DFT results

a-SiO2 (4.1 OH/nm²), band of the antisymmetric Si-C stretch of CH3 bonded to Si (mixed with the rock of CH3 bonded to Si; skeletal bend at Si bonded to two C, N and O; one mode per cell) at the reacting site after the step O-H* + SiMe3(NEt2) → O-SiMe2(NEt2)* + CH4, 1.5 nm² per periodic cell by PBEsol (remark: not checked against measurements; one small patch, and a learned potential made the glass; the product may have lower forms) → infrared intensity I_⊥ (per cell, field perpendicular to the surface plane) 0.5 km/mol
a-InGaZnO4 (6.9 OH/nm²), band of the torsion of OH bonded to Si (mixed with the bend of OH bonded to two Zn; bend of OH bonded to Ga and In; one mode per cell) at the reacting site after the step O-SiH3* + H2O → O-SiH2(OH)* + H2 (earlier: SiH3(NiPr2) binds at O-H and loses NiPr2 as HNiPr2), 1.2 nm² per periodic cell by rev-vdW-DF2 (remark: not checked against measurements; one small patch, and a learned potential made the glass; the product may have lower forms) → infrared intensity I_⊥ (per cell, field perpendicular to the surface plane) 20 km/mol
clean 2×1-reconstructed Si0.75Ge0.25(001) surface, band of the Si-H stretch of SiH bonded to Ge and two Si (one mode per cell) at the reacting site after the step GeH4(g) → GeH3* + H* (at the two atoms of one dimer (bare Si and bare Si)), 2.4 nm² per periodic cell by rev-vdW-DF2 (remark: not checked against measurements; the product may have lower forms) → infrared intensity I_⊥ (per cell, field perpendicular to the surface plane) 14 km/mol
2×1-reconstructed (100) face of silicon with one hydrogen atom chemisorbed on every dimer atom, band of the C-C stretch of CH3 bonded to C (mixed with the C-C stretch of CH2 bonded to C and Si; one mode per cell) at the reacting site after the step Si-H* + Si(nPr)Cl3 → Si-Si(nPr)Cl2* + HCl, 1.2 nm² per periodic cell by PBEsol (remark: not checked against measurements; the product may have lower forms) → infrared intensity I_⊥ (per cell, field perpendicular to the surface plane) 0.0 km/mol
GaAs(110) passivated with one OH group on every outermost Ga and one H atom on every outermost As, band of the torsion of OH bonded to Ga (mixed with the skeletal bend at Mo bonded to Cl and three O; the 3rd highest in wavenumber of 3 such; one mode per cell) at the reacting site after the step O-H* + MoO2Cl2 → O-MoO2Cl* + HCl, 1.4 nm² per periodic cell by PBEsol (remark: not checked against measurements; the product may have lower forms; less sure, as it couples to atoms that were held) → infrared intensity I_⊥ (per cell, field perpendicular to the surface plane) 0.3 km/mol
bare (0001)-oriented Ru, band of the symmetric C-H stretch of CH3 bonded to C (one mode per cell) at the reacting site after the step AlMe2(OiPr) → AlMe(OiPr)* + Me*, 1.0 nm² per periodic cell by PBEsol (remark: not checked against measurements; the product may have lower forms) → infrared intensity I_⊥ (per cell, field perpendicular to the surface plane) 6.2 km/mol
bare (-111) surface of monoclinic HfO2, band of the symmetric Si-Cl stretch of Cl bonded to Si (mixed with the Si-Cl stretch of Cl bonded to Hf and Si; one mode per cell) at the reacting site after the step SiCl4 → SiCl3* + Cl*, 1.3 nm² per periodic cell by rev-vdW-DF2 (remark: not checked against measurements; the product may have lower forms) → infrared intensity I_⊥ (per cell, field perpendicular to the surface plane) 20 km/mol
Mo(110), with half a layer of O in threefold hollows (2×1), band of the symmetric N-H stretch of weakly hydrogen-bonded NH2 bonded to two Mo (one mode per cell) at the reacting site after the step NH3 → NH2* + H* (NH3 dissociates at a bond to H), 1.1 nm² cell by PBEsol (remark: not checked against measurements; the product may have lower forms) → infrared intensity I_⊥ (per cell, field perpendicular to the surface plane) 6.0 km/mol
β-Si3N4(10-10) with 4.5 NH2 and 4.5 NH per nm², band of the rock of NH2 bonded to Si (the lower in wavenumber of 2 such; 2 modes per cell) at the reacting site after the step N-H* + HfCl4 → N-HfCl3* + HCl, 1.3 nm² cell by r²SCAN+rVV10 (remark: not checked against measurements; the product may have lower forms; less sure, as it couples to atoms that were held) → infrared intensity I_⊥ (per cell, field perpendicular to the surface plane) 8.5 km/mol
hydroxylated α-Al2O3(0001), with 15.3 bridging OH per nm², band of the antisymmetric C-H stretch of CH2 bonded to two C (mixed with the antisymmetric C-H stretch of CH2 bonded to C and Si; antisymmetric C-H stretch of CH3 bonded to C; one mode per cell) at the reacting site after the step O-H* + Si(nPr)Cl3 → O-Si(nPr)Cl2* + HCl, 1.4 nm² cell by PBEsol (remark: not checked against measurements; the product may have lower forms) → infrared intensity I_⊥ (per cell, field perpendicular to the surface plane) 4.6 km/mol
2×1-reconstructed (100) face of germanium with one hydrogen atom chemisorbed on every dimer atom, band of the C-H stretch of CH3 bonded to N (the lower in wavenumber of 2 such; one mode per cell) at the reacting site after the step Ge-H* + Hf(NEtMe)4 → Ge-NEtMe* + HfH(NEtMe)3, 1.3 nm² per periodic cell by PBEsol (remark: not checked against measurements; the product may have lower forms) → infrared intensity I_⊥ (per cell, field perpendicular to the surface plane) 11 km/mol